First-principles data

According to rev-vdW-DF2, ZrSSe (S-Zr-Se from the top) on ZrSe<sub>2</sub> halfway between AbC AbC and AbC BcA stacking (stacking sequence read from the bottom up, capital letters denote anions, lattice-matched by strain) (remark: not checked against measurements; sensitive to the choice of valence shells) has a relative energy with respect to AbC AbC stacking of 35.13 meV per unit cell and an interlayer distance between facing atomic planes of 3.154 Å. At the RPBE at r2SCAN's lattice level, substitutional tantalum on the hafnium site next to substitutional silicon on the hafnium site (Ta<sub>Hf</sub>–Si<sub>Hf</sub>) in HZO (Pc, no. 7) (polar orthorhombic phase, alternating Hf and Zr (001) layers, charge state +1, C1 symmetry) shows an average Si–O bond length over 4 bonds to the defect Si of 1.701 Å. According to PBE0-D3(BJ) on r2SCAN+rVV10 geometries, the reaction Sn-O + H2O → Sn-OH + H-O of one molecule with one Sn-O bond in amorphous ZnSnO<sub>3</sub> network (for the bond with the lowest-lying transition state identified) (remark: barely checked against measurements; a learned potential made the glass; probably about 0.2 eV too low, to judge by coupled cluster on molecules; the search is unsure in glasses with a metal; the molecule may have easier ways to react; the attacked bond doesn't fully break) has an E<sub>a</sub> (from the molecule's lowest state next to the bond) of 0.77 eV. According to HISS, substitutional selenium on the oxygen site (Se<sub>O</sub>) in monoclinic zirconium dioxide (O sublattice position coordinated by 3 Zr atoms, mean separation 2.09 Å, total spin magnetization 0 μB (charge state +2), 1 μB (charge state +1), metastable state of the +2 defect) (remark: it has rearranged away from the named sites; one charge is never the lowest (negative U); such barriers missed their lab check, and real ones can be far lower) has a ΔE<sub>b</sub> for e⁻ capture (Marcus), initial charge state +2 of 0.06 eV. At the PBEsol with a finer k-mesh on r2SCAN+rVV10 geometries level, WZ Ga<sub>0.67</sub>Sc<sub>0.33</sub>N(0001) between W-terminated WN(0001) plates with no voltage across them (thickness 8 cation planes, zigzag-chain ordered alloy (minority cation), NiAs-type WN electrodes strained to the film's lattice, monodomain) (remark: the same calculation in HSE06 missed its lab check; an interface reacted) shows a φ<sub>Bn</sub> at the interface where P points from the electrode into the film of 0.89 eV, a conduction-band offset from the electrode Fermi level (P toward the interface) of 0.89 eV, a hole injection barrier at the electrode from which the polarization points away of 2.12 eV and a hole injection barrier at the electrode to which the polarization points of 2.12 eV. At the HSE06+D3(BJ) level, S substituting for O near the interface of amorphous HfO<sub>2</sub> on single-layer MoS<sub>2</sub> (layer: amorphous HfO<sub>2</sub>, distance from interface 2: 1.4 Å, bonded atoms: 3 Hf) (remark: one site in one model; includes a wider rearrangement of the stack; its depth differs with its charge; this method missed its lab check) shows a +4/+2 transition energy above the valence-band top of single-layer MoS<sub>2</sub> of 0.70 eV, a (+4/+2) charge transition level relative to the monolayer MoS<sub>2</sub> CBM, measured downward of 1.42 eV, a defect level (+4/+2) above E<sub>V</sub> of a-HfO<sub>2</sub> of 1.60 eV and an E<sub>C</sub> − E<sub>t</sub> (+4/+2, a-HfO<sub>2</sub>) of 3.95 eV. At the HSE06-D3(BJ)//r2SCAN+rVV10 level, the reaction O-Ti(C5Me5)(OMe)2* + H2O → O-Ti(C5Me5)(OH)(OMe)* + MeOH (co-reactant's ligand exchange; following O-H* + Ti(C5Me5)(OMe)3 → O-Ti(C5Me5)(OMe)2* + MeOH; the grafted Ti is bonded to one O of the surface) on OH-terminated α-cristobalite SiO<sub>2</sub>(101) with 4.9 OH nm⁻² as single silanols (lateral cell size 1.63 nm²) (remark: not checked against measurements) shows an E(pre-reaction complex) − E(surface) − E(gas-phase reactant) of -0.72 eV, a ΔE<sub>rxn</sub> (separated reactants → separated products) of 0.14 eV, an E<sub>rxn</sub> at the preferred site among those considered (non-interacting reactants to non-interacting products) of -0.04 eV, an E(adsorbed products before desorption) − E(separated reactants) of 0.09 eV and a volatile by-product desorption energy of 0.05 eV. At the RPBE level, a regular Si-O bond near the interface of an amorphous SiO<sub>2</sub> film on β-Ga<sub>2</sub>O<sub>3</sub>(-201) (1.7 Å into the amorphous SiO2 from interface 1, total charge 0, reaction: Si-O + H2O → Si-OH + H-O) (remark: one path at one site in one model; the bonds that change differ from those named; not checked against measurements) shows an E<sub>IS</sub> relative to neutral site + H<sub>2</sub>O(g) of 1.54 eV, a transition-state energy relative to the isolated neutral site and gas-phase H<sub>2</sub>O of 1.66 eV and an energy of the reaction-path end point relative to the neutral site and H<sub>2</sub>O at infinite separation of 0.58 eV.